Computed values

Crystal  Space group  Case  measured  Theory  Remark  Result
V₄SbSe₈  F4̄3m  (0 0 1) slab, 10.2 Å thick film  -  HISS  doubtful: this k-mesh is coarse for a metal  work function 5.5 eV
TaNb₁₁  Immm  (0 0 1) slab, 9.8 Å thick film  -  r²SCAN  -  surface energy per unit area 2.4 J/m²
Ta₇Nb₅  Cmmm  Mo_Nb (site 3 of 3), 1 of 10 replaced  -  HSE  -  substitution energy E_sub -0.3 eV
AlPtNi₁₂Cu₂  I4/mmm  -  -  EAM (force field)  -  mean atomic volume 11 Å^3/atom
MgAgP  F-43m  (110) surface, 4.3 Å film  -  HSE12s  -  electron affinity 3.4 eV
Ga2AlP2As  Pmm2  -  -  MS0  -  calculated largest gap near EF 1.764 eV; calculated HOMO-LUMO gap 1.764 eV
Bi₃SbTe₂  C2/c  (0 1 0) slab, 20.9 Å thick film  -  vdW-DF-cx  -  work function 3.9 eV
Co₆NiSi₇  C2/m  neutral V_Co (site 1 of 3), 28 atoms/cell  -  PBEsol+DMFT  -  largest persistent d-electron local moment in the paramagnet 0.306 μ_B; instantaneous d-shell moment (maximum over sites) 1.319 μ_B
SnTiO₃  -  freestanding sheet  -  HISS  -  calculated largest gap near EF 3.740 eV; calculated HOMO-LUMO gap 3.740 eV
Co₃Pt₅  P4/mmm  (1 1 0) slab, 3.8 Å thick film  -  HSEsol  doubtful: the cells may be in different spin or electronic states, so their differences needn't come from the stated change  density of states N(E) averaged over approximately EF ± 0.2 eV 0.403 states/eV per atom; spin polarisation in the vicinity of the Fermi level -30.96 %; largest local spin magnetic moment μ_spin 2.527 μ_B
NaCNS  Pnma  P_S, 1 of 8 replaced  -  AM05  doubtful: it includes the strain energy of another functional's geometry  substitution energy E_sub 2.3 eV
Pb2TaRuO6  R-3  Tl substituting for Pb, 1 in 6  -  r²SCAN  -  a 5.668 Å; c 13.81 Å; ⟨dNN⟩ (dopant site, 12-fold coordination) 2.874 Å; volume change per atom 0.046 %
MgPd₆Zn₅  Cmmm  -  -  vdW-DF3-opt1  -  density of states N(E) averaged over approximately EF ± 0.4 eV 0.266 states/eV per atom
Au₂GaSb  I4̄2d  (1 1 0) slab, 9.6 Å thick film  -  GGA-PBEsol  -  density of states N(E) averaged over approximately EF ± 0.2 eV 0.444 states/eV per atom
Fe5Co6Al  Immm  (001) surface, 11.9 Å film  -  HSE  -  magnetic moment per atom 2.1 μ_B/atom
scheelite-type yttrium vanadate  -  (1 0 1) slab, 13.7 Å thick film  bulk YVO4 (I41/amd): band gap = 3.8 eV  N12  -  calculated band gap Eg 2.9 eV
Sc3Pt2In  P4/mmm  -  -  r²SCAN+SOC  -  density of states N(E) averaged over approximately EF ± 0.2 eV 0.579 states/eV per atom
CoAg₃C₆N₆  P3̄1m  -  -  HSE  -  calculated largest gap near EF 4.888 eV; calculated HOMO-LUMO gap 4.888 eV
Ag₂Al  Cm  (0 1 0) slab, 8.7 Å thick film  -  HISS  -  work function 4.2 eV
Ti₄C₂PSe  P6̄m2  neutral V_C, 32-atom cell, μi = μi(pure element)  -  r²SCAN  -  E_f 2.8 eV
Sr₈Ca  I4/mmm  (0 0 1) slab, 11.8 Å thick film  -  BLYP  -  surface energy per unit area 0.4 J/m²
ordered Mg₀.₅Cd₀.₅Se  P4̄m2  -  -  HSE  -  me* 0.17 m0
TaPt  P4/nmm  (1 1 0) slab, 7.1 Å thick film  -  HSE  doubtful  density of states N(E) averaged over approximately EF ± 0.2 eV 0.534 states/eV per atom
BeHg₃Te₃S  Pm  -  -  GGA-PBEsol  -  formation energy from the elements -0.2 eV per atom
Hf2Ni3CuAl2  P3m1  (11-20) surface, 8.2 Å film  -  LDA  -  density of states N(E) averaged over approximately EF ± 0.2 eV 0.689 states/eV per atom
Nb₄CrSi₃  -  film with its surfaces parallel to the (101) planes, roughly 9 Å in thickness, outermost Nb sites occupied by V  -  HSE  -  calculated band gap Eg 0.0 eV
Cu4Co2SiGeO10  Cm  -  -  PET-OMat-S (machine-learned potential)  -  mean atomic volume 12 Å^3/atom
Au₃In₅Sb  Imm2  (0 1 0) slab, 13.9 Å thick film  -  GAM  -  work function 4.0 eV
Sr5MgZn2  Fmmm  -  -  r²SCAN+SOC  -  density of states N(E) averaged over approximately EF ± 0.4 eV 1.065 states/eV per atom
YVGe  P4/nmm  (001) surface, 7.6 Å film  -  r²SCAN+D3(BJ)  -  density of states N(E) averaged over approximately EF ± 0.2 eV 0.984 states/eV per atom; spin polarisation in the vicinity of the Fermi level 12.03 %; largest local spin magnetic moment μ_spin 0.028 μ_B
IrRhCoCu  P3m1  Mn_Co, 1 of 9 replaced  -  BEEF-vdW  -  density of states N(E) averaged over approximately EF ± 0.4 eV 1.001 states/eV per atom; spin polarisation in the vicinity of the Fermi level 5.17 %; net spin magnetization integrated over the cell 25.16 μ_B; largest local spin magnetic moment μ_spin 2.340 μ_B
Co₅Ni₂  C2/m  (0 0 1) slab, 5.4 Å thick film  -  PBEsol+DMFT  -  calculated band gap Eg 0.0 eV